* InS4Ta2 (R-3m): r2SCAN+rVV10 largest plasma energy ħω_p along any direction 4.08 eV, plasma frequency anisotropy (ωp,max − ωp,min) 3.35 eV